{"compound": "Co₃Fe", "space_group": "Pm3̄m", "system": "isolated Ga impurity", "method": "DFT (r2SCAN)", "enthalpy of solution of Ga [eV]": -0.40, "solution energy of Ga at the solubility limit [eV]": 0.22, "misfit volume of Ga [Å3]": 1.5}
{"compound": "MoPt3Si4", "space_group": "Pnma", "system": "dilute Ga solute", "method": "DFT (r2SCAN)", "enthalpy of solution of Ga [eV]": -0.69, "solution energy of Ga at the solubility limit [eV]": 0.12, "misfit volume of Ga [Å3]": 1.2}
{"compound": "Ir₂Fe₃", "space_group": "C2/m", "system": "isolated Ga impurity", "method": "DFT (r2SCAN)", "enthalpy of solution of Ga [eV]": -0.56, "solution energy of Ga at the solubility limit [eV]": 0.19, "misfit volume of Ga [Å3]": 2.1}
{"compound": "Ti2TaC3", "space_group": "Pnma", "system": "dilute Ga solute", "method": "DFT (r2SCAN)", "enthalpy of solution of Ga [eV]": 2.86, "solution energy of Ga at the solubility limit [eV]": 3.08, "misfit volume of Ga [Å3]": 10.8}
{"compound": "Ni₂Si₃", "space_group": "P6₃/mmc", "system": "isolated Ga impurity", "method": "DFT (r2SCAN)", "enthalpy of solution of Ga [eV]": -0.04, "solution energy of Ga at the solubility limit [eV]": 0.23, "misfit volume of Ga [Å3]": 2.8, "Ga–vacancy binding energy [eV]": 0.07}
{"compound": "MnP-type palladium monogermanide", "system": "isolated Ga impurity", "method": "DFT (r2SCAN)", "enthalpy of solution of Ga [eV]": -0.65, "solution energy of Ga at the solubility limit [eV]": -0.07, "misfit volume of Ga [Å3]": -1.4}
{"compound": "CuSi", "space_group": "Immm", "system": "dilute Ga solute", "method": "DFT (r2SCAN)", "enthalpy of solution of Ga [eV]": -0.17, "solution energy of Ga at the solubility limit [eV]": -0.02, "misfit volume of Ga [Å3]": 2.3, "heat of solution at saturation minus that from the element [eV]": 0.16}
{"compound": "Ti₂Si", "space_group": "I4/mcm", "system": "isolated Ga impurity", "method": "DFT (r2SCAN)", "enthalpy of solution of Ga [eV]": -1.09, "solution energy of Ga at the solubility limit [eV]": 0.29, "misfit volume of Ga [Å3]": 3.0}